1. NH2 adsorbed on Mo(110) precovered with 2.7 N(CH3)2 per nm², 1.12 nm² cell: rev-vdW-DF2 nearest-neighbour N_ads–Mo_surf distance 2.18 Å, N–H bond length in the adsorbate 1.02 Å